First-principles data

Within PBE, the (110) surface of tetragonal WSi2 (space group I4/mmm) (6.9 Å film) is found to have a surface energy of 2.25 J/m². the PtNiSi2(100) surface (space group #31) (t_film = 5.2 Å) was studied in PET-OMat-S (machine-learned potential), where its surface energy equals 1.47 J/m². Within r²SCAN, the (11-20) surface of Ga2AlP2As (space group P3m1) (3.9 Å film) (remark: doubtful: it includes the strain energy of another functional's geometry) is found to have a surface energy of 0.69 J/m². Within PBE, the Ca4AsSbO(100) surface (space group #107) (t_film = 6.8 Å) (remark: doubtful: it includes the strain energy of another functional's geometry) is found to have a surface energy of 0.88 J/m².